{"formula": "low-cristobalite SiO2(101) with 4.9 NH2 per square nanometre", "case": "etch step (*O)SiF3 + HF(g) + NH3(g) → *OH + NH3(g) + SiF4(g) (HF breaking the last Si-O back bond, with NH3 as the proton's relay; once the site has reacted with 2 HF), 1.63 nm² supercell", "xc": "transition-state theory on RPBE//r2SCAN+rVV10", "remark": "r2SCAN+rVV10 missed its lab check on barriers; the surface is metastable, as it has a lower form; this method's largest rise lies between other states", "log10 of the rate constant of crossing the barrier in s⁻¹ (from an intermediate, 25 °C)": 8.8}